HSE06 ΔSCF on r2SCAN+rVV10 geometries predicts that a Cl atom (in Cl3H2HfO2Y; bonded to Hf; accepting an H bond from O; one of 3 alike) of the adsorbed product of the step Y-O-H* + HfCl4 → Y-O-HfCl3* + HCl (earlier: YCp3 binds at O-H and loses Cp as CpH, then H2O replaces the grafted group's Cp with OH, releasing CpH (twice)) on α-cristobalite SiO2 (101) with silanol number α_OH = 4.9 nm⁻² (single silanols) (surface concentration Γ = 0.61 nm⁻²) (remark: its lab check passed, but had no case like this; one OH had gained or lost an atom beforehand, which the equation doesn't show; the product may have lower forms) has a Cl 2p3/2 binding energy (referenced to the vacuum level of the adsorbate-free surface, calibrated to one measured line) of 205.43 eV.
r2SCAN ΔSCF on r2SCAN+rVV10 geometries gives a Cl atom (bonded to Hf) of intact adsorbed HfCl4 on clean C54-TiSi2(001) (surface concentration Γ = 0.64 nm⁻²) (remark: its lab check passed, but had no case like this; the thin slab distorts; the surface is metastable, as it has a lower form; partly dissociated, with a bond stretched by over 18%) a binding energy of the Cl 2p3/2 photoemission line (zero at the Fermi level, calibrated using one measured line) of 198.41 eV.
r2SCAN ΔSCF on r2SCAN+rVV10 geometries predicts that a Cl atom (bonded to 3 La of the surface) of the adsorbed product of the step HfCl4 → HfCl3* + Cl* on clean hexagonal La2O3(0001) (surface concentration Γ = 0.83 nm⁻²) (remark: its lab check passed, but had no case like this; the product may have lower forms; a little less sure, as it converged slowly) has a Cl 2p3/2 binding energy (referenced to the vacuum level of the adsorbate-free surface, calibrated to one measured line) of 202.44 eV.
PBEsol ΔSCF on r2SCAN+rVV10 geometries predicts that a Cl atom (bonded to Hf, and to W of the surface; one of 3 alike) of intact adsorbed HfCl4 on clean W(110) surface (surface concentration Γ = 0.88 nm⁻²) (remark: its lab check passed, but had no case like this) has a binding energy of the Cl 2p3/2 photoemission line (zero at the Fermi level, calibrated using one measured line) of 198.78 eV.
HSE06 ΔSCF on r2SCAN+rVV10 geometries predicts that a Cl atom (bonded to Si; accepting an H bond from O; one of 3 alike) of intact adsorbed SiCl4 on amorphous HfO2 bearing 6.7 OH groups per square nanometer (surface concentration Γ = 0.84 nm⁻²) (remark: its lab check passed, but had no case like this; one small patch, and a learned potential made the glass; at best metastable, as a reacted form is lower) has a Cl 2p3/2 binding energy (referenced to the vacuum level of the adsorbate-free surface, calibrated to one measured line) of 202.93 eV.
r2SCAN ΔSCF on r2SCAN+rVV10 geometries predicts that a Cl atom (bonded to Al and 2 Ni of the surface) of reacted SiCl4 (split into Cl3Si (on Al and Ni) and Cl (on Al and Ni)) on bare NiAl(110) (coverage 1.08 per nm²) (remark: its lab check passed, but had no case like this; other products may be lower) has a binding energy of the Cl 2p3/2 photoemission line (zero at the Fermi level, calibrated using one measured line) of 198.88 eV.
HSE06 ΔSCF on r2SCAN+rVV10 geometries gives a Cl atom (bonded to Si; accepting an H bond from O; one of 2 alike) of intact adsorbed Si(nPr)Cl3 on amorphous Al2O3 bearing 7.2 OH groups per square nanometer (surface concentration Γ = 0.90 nm⁻²) (remark: its lab check passed, but had no case like this; one small patch, and a learned potential made the glass; the surface is metastable, as it has a lower form; at best metastable, as a reacted form is lower; a bond of the surface opens) a Cl 2p3/2 binding energy (referenced to the vacuum level of the adsorbate-free surface, calibrated to one measured line) of 203.50 eV.
PBEsol ΔSCF on r2SCAN+rVV10 geometries gives a Cl atom (bonded to In of the surface) of the adsorbed product of the step MoO2Cl2 → MoO2Cl* + Cl* on clean InP(110) (surface concentration Γ = 0.68 nm⁻²) (remark: its lab check passed, but had no case like this; the product may have lower forms) a Cl 2p3/2 binding energy (referenced to the vacuum level of the adsorbate-free surface, calibrated to one measured line) of 202.66 eV.